Computed values

Task: estimate the HLE16 result for the (001) β-LiAlH4 surface (7.8 Å thick film).
Answer: ionisation energy 7.93 eV

Task: estimate the WC result for the (100) surface of Mg2Cd3Se2Te3 (space group I-4m2) (6.7 Å film).
Answer: ionisation energy 5.56 eV

Q: What does r²SCAN+SOC give for the (010) InGa3N2Sb2 surface (space group Cm, no. 8) (5.7 Å thick film)?
A: The ionisation energy is 5.07 eV.

Task: estimate the r2SCAN result for the (010) surface of In5Cl3I2 (space group C2/m) (4.8 Å film).
Answer: ionisation energy 5.47 eV

Task: estimate the LDA result for the (100) surface of BaAl2S4 (space group I422) (11.5 Å film).
Answer: ionisation energy 6.28 eV

Task: estimate the r2SCAN result for a (100) surface slab of SrAl2Te4 (ca. 12 Å thick, in the ordered crystal's own setting, outermost Te sites occupied by Se).
Answer: ionisation energy 5.79 eV

Q: What does HSE06 give for a (010) surface slab of Cd4ZnS5 (film thickness ~10 Å, {110}-oriented with respect to the parent cubic axes, O in place of the outermost S)?
A: The ionisation energy is 6.03 eV.

Task: estimate the WC result for the (110) SrGaTaO5 surface (space group C2/c, no. 15) (10.4 Å thick film).
Answer: ionisation energy 5.60 eV

Q: What does optB88-vdW give for a 2D sheet of WMoS4 (space group Cmm2, no. 35) (N = 3 layers)?
A: The ionisation energy is 5.50 eV.

Q: What does HISS give for the (11-20) ScInN2 surface (space group P3m1, no. 156) (7.1 Å thick film)?
A: The ionisation energy is 5.44 eV.

Task: estimate the r²SCAN+rVV10 result for the (110) Al2SbBi surface (space group I-42d, no. 122) (4.4 Å thick film).
Answer: ionisation energy 5.09 eV

Task: estimate the HSE06 result for the (11-20) Cd3Zn2S2Se3 surface (space group R3m, no. 160) (6.1 Å thick film).
Answer: ionisation energy 6.33 eV

Task: estimate the LDA result for the (11-20) surface of RbNaHg2Br6 (space group R-3) (10.7 Å film).
Answer: ionisation energy 6.83 eV

Q: What does r²SCAN+D3(BJ)-ATM give for the (110) surface of monoclinic ZrO2 (space group P21/c) (3.6 Å film)?
A: The ionisation energy is 6.65 eV.

Task: estimate the r2SCAN result for the (100) Ga3Al2P5 surface (space group Imm2, no. 44) (7.7 Å thick film).
Answer: ionisation energy 5.78 eV

Q: What does HSE06 give for the (010) surface of Rb2TiF5 (space group Immm) (9.5 Å film)?
A: The ionisation energy is 3.56 eV.

Q: What does HISS give for the (110) Ga2PBi surface (space group I-42d, no. 122) (6.2 Å thick film)?
A: The ionisation energy is 5.03 eV.

Q: What does LDA give for the (001) Li2SnF6 surface (space group P4_2/mnm, no. 136) (13.8 Å thick film)?
A: The ionisation energy is 8.74 eV.

Task: estimate the HSE06 result for a neutral Se-on-Pt antisite in a sheet of MnPt2Se6 (27-atom cell).
Answer: ionisation energy 5.85 eV

Task: estimate the PBEsol result for the (100) surface of RbKSc2As2O (space group I4mm) (8.7 Å film).
Answer: ionisation energy 2.06 eV

Task: estimate the HSE06 result for the (100) SrV3O8 surface (space group C2/m, no. 12) (8.6 Å thick film).
Answer: ionisation energy 6.68 eV

Task: estimate the HSE03 result for the (100) Hg3SeTe2 surface (space group I-4m2, no. 119) (9.1 Å thick film).
Answer: ionisation energy 5.30 eV

Task: estimate the r2SCAN result for the (11-20) surface of Cd2HgZn2Se5 (space group R3m) (4.2 Å film).
Answer: ionisation energy 5.95 eV

Task: estimate the PBEsol result for the (11-20) KRhTe2 surface (space group R3m, no. 160) (6.1 Å thick film).
Answer: ionisation energy 3.43 eV

Task: estimate the PBEsol result for the (100) Be4CdTe5 surface (space group I-4m2, no. 119) (6.1 Å thick film).
Answer: ionisation energy 4.82 eV

Q: What does BEEF-vdW give for a sheet of RhPoBr (space group C2/m) (2 layers)?
A: The ionisation energy is 5.26 eV.

Q: What does HSE06 give for the (100) Sr2InAs2 surface (space group Cmc2_1, no. 36) (8.6 Å thick film) (remark: doubtful: this k-mesh is coarse for a metal)?
A: The ionisation energy is 3.88 eV.

Q: What does HSE06 give for the (010) Mg2AgInSe4 surface (space group Cm, no. 8) (4.3 Å thick film)?
A: The ionisation energy is 6.35 eV.

Q: What does r²SCAN-L give for the (111) surface of Na2PdH6 (space group Fm-3m) (4.2 Å film)?
A: The ionisation energy is 5.81 eV.

Task: estimate the r2SCAN result for the (101) Cd2GeSe4 surface (space group I-42m, no. 121) (21.0 Å thick film).
Answer: ionisation energy 6.10 eV

Task: estimate the r2SCAN result for the (010) MgCN2 surface (space group Pnma, no. 62) (6.5 Å thick film).
Answer: ionisation energy 5.97 eV

Task: estimate the MVS result for a 2D sheet of CoCl3 (space group R-3, no. 148) (N = 3 layers).
Answer: ionisation energy 7.26 eV